DFT results

We ran GGA-PBE on β-SnF2 in P212121 and found that its calculated band gap is 3.2 eV.
We ran GFN1-xTB (tight binding) on WNbS2Se2 in P3m1 and found that its lowest optical phonon at the zone centre (negative if imaginary) is 14.59 cm⁻¹.
When GaAlSb2 in P3m1 is calculated with LDA (remark: without LO-TO splitting), the top optical phonon is 324 cm⁻¹.
We ran GGA-PBE on Sn₃Si₅C₄Ge₄ in Pm (remark: doubtful: it includes the strain energy of another functional's geometry) and found that its energy of formation is 0.4 eV per atom.
When Co₃Ir in P6̄m2 is calculated with LDA (remark: doubtful: it includes the strain energy of another functional's geometry), the energy of formation is 0.1 eV per atom.
When Zr₃Si₃N₈ in R3 (biaxial ε_∥ = +1.2%, (0001) plane) is calculated with r²SCAN, the energy relative to the unstrained cell is 2.886 meV/atom and the mean in-plane stress, positive in tension is 3.368 GPa.
Experiment gives PdS2 (Pbca) a formation enthalpy of -0.281 eV/atom (298 K). We ran GGA-PBE on palladium disulfide in P3̄m1 (remark: doubtful: it includes the strain energy of another functional's geometry) and found that its energy of formation is -0.2 eV per atom.
When TiNbC₂ in R3̄m is calculated with PET-OMAD-S (machine-learned potential), the volume is 10 Å³ per atom.